crystal & theory & interfacial binding energy (E$_{b}$) [meV/Å²] & van der Waals gap [Å] & dipole-induced potential step at the interface [eV] \\
\hline
SbI$_{3}$/PbFI bilayer & r2SCAN+rVV10 & 9.19 & 3.788 & 0.031 \\
MoTeS on WS2 & r2SCAN+rVV10 & 17.80 & 3.368 & 0.054 \\